Simulation summary

HSE06 run on trigonal Ag2HfF8 (P-3m1) finished: maximum absolute local magnetic moment on Ag (atomic-sphere integration) = 0.58 μB